{"compound": "low-density amorphous InGaZnO₄ (5.24 g/cm³)", "system": "O atom (bonded to 3 In; to 4 In without the defect; 3.54 Å from the defect) at interstitial H (charge +1; as a hydroxyl; nearest metals In at 2.8 Å, Zn at 2.9 Å, In at 3.0 Å, Zn at 3.0 Å and In at 3.1 Å)", "method": "LAK on r2SCAN geometries", "remark": "such values missed their lab check; a learned potential made the glass; includes a lasting rearrangement of the glass", "¹⁷O quadrupolar coupling constant C_Q [MHz]": 4.17}